DFT results

Q: What does r2SCAN give for Li₂LuS₄Y (I-4m2)?
A: The bulk modulus B_0 is 60 GPa.

Q: What does PET-OMat-S+D3(BJ) (machine-learned potential) give for Ga₅InSe₅Te (Cm)?
A: The bulk modulus B_0 is 27 GPa.

Q: What does MACE-MPA-0 (machine-learned potential) give for AlAu₃Ga₂ (Pmmn)?
A: The bulk modulus B_0 is 74 GPa.

Task: estimate the r2SCAN result for chalcopyrite silver aluminium selenide.
Answer: bulk modulus B_0 60 GPa

Task: estimate the PET-OMat-S (machine-learned potential) result for GeSY (I4/mmm).
Answer: bulk modulus B_0 73 GPa

Task: estimate the PBEsol result for BeCdP₄SiSn (I-4).
Answer: bulk modulus B_0 79 GPa

Task: estimate the PET-OMat-S (machine-learned potential) result for Al₅Ni₂Pt₂Rh (P4/mmm).
Answer: bulk modulus B_0 173 GPa

Task: estimate the HSE06 result for Mg6STe5 (C2/m).
Answer: bulk modulus B_0 54 GPa

Task: estimate the PBEsol result for In₂LaMgZn (I-4m2).
Answer: bulk modulus B_0 59 GPa

Task: estimate the PET-MAD-S 1.6 (machine-learned potential) result for Mo₅NbW₄ (P4/mmm).
Answer: bulk modulus B_0 205 GPa

Q: What does r2SCAN give for Ag2Al2TeSe3 (Fmm2)?
A: The bulk modulus B_0 is 55 GPa.

Q: What does PET-MAD-S 1.6 (machine-learned potential) give for Au₃Sc₃SnZn₂ (Amm2)?
A: The bulk modulus B_0 is 98 GPa.

Task: estimate the r2SCAN result for ordered Sn₀.₂₅Si₀.₇₅Se₂ (C2).
Answer: bulk modulus B_0 21 GPa

Task: estimate the PBEsol result for AlBi₃Cs₃Ga₂H₃ (R3).
Answer: bulk modulus B_0 23 GPa

Q: What does PBEsol give for F₉Ga₂Sc (P-3m1) (remark: doubtful: two programs disagree under PBEsol)?
A: The bulk modulus B_0 is 111 GPa.

Q: What does PET-OMat-S (machine-learned potential) give for Ga4BAs4Sb (R3m)?
A: The bulk modulus B_0 is 61 GPa.

Task: estimate the PET-OMAD-S (machine-learned potential) result for Ag₄CdGe₂Se₆Te₂Zn (Pm).
Answer: bulk modulus B_0 49 GPa

Q: What does PET-OMat-S (machine-learned potential) give for IrNi₂PtSc₂ (C2/m)?
A: The bulk modulus B_0 is 167 GPa.

Q: What does MACE-MPA-0 (machine-learned potential) give for Si₆V₂W (C222)?
A: The bulk modulus B_0 is 256 GPa.

Task: estimate the PBEsol result for AsRb₂Tl (Amm2).
Answer: bulk modulus B_0 15 GPa

Task: estimate the PET-OMat-S (machine-learned potential) result for TaCo4Al5 (P4/mmm).
Answer: bulk modulus B_0 170 GPa

Q: What does PBEsol give for N₃Sc₄Zn (P6₃/mmc)?
A: The bulk modulus B_0 is 136 GPa.

Task: estimate the MACE-MPA-0 (machine-learned potential) result for B₃V (C2/m).
Answer: bulk modulus B_0 299 GPa

Q: What does PBEsol give for Ti2CoPd (Cmmm)?
A: The bulk modulus B_0 is 182 GPa.

Task: estimate the PBEsol result for LiRhS2 (P-3m1).
Answer: bulk modulus B_0 75 GPa

Q: What does PET-MAD-S 1.6 (machine-learned potential) give for Nb₄Se₄Ta (I4/m)?
A: The bulk modulus B_0 is 107 GPa.

Task: estimate the PET-MAD-S 1.6 (machine-learned potential) result for PdPtZn₄ (C2/m).
Answer: bulk modulus B_0 123 GPa

Q: What does PET-OMAD-S (machine-learned potential) give for PdPt₄Zr (Cmcm)?
A: The bulk modulus B_0 is 222 GPa.

Q: What does PBEsol give for MgPd5Ag4 (P4/mmm)?
A: The bulk modulus B_0 is 143 GPa.

Task: estimate the MACE-MPA-0 (machine-learned potential) result for NaAgGaAlO4 (I-4).
Answer: bulk modulus B_0 85 GPa

Task: estimate the SevenNet-l3i5+D3(BJ) (machine-learned potential) result for O₆SnSr₂Zr (P2₁/c).
Answer: bulk modulus B_0 155 GPa

Task: estimate the Stillinger-Weber (force field) result for CdSSe₄Zn₄ (I-4m2).
Answer: bulk modulus B_0 67 GPa